DFT results

[HSE06 hybrid DFT] Fe1 Mo1 Ti3 V3 in #146, 1 + 1 superlattice: DOS near EF (about ±0.4 eV) = 0.678 states/eV per atom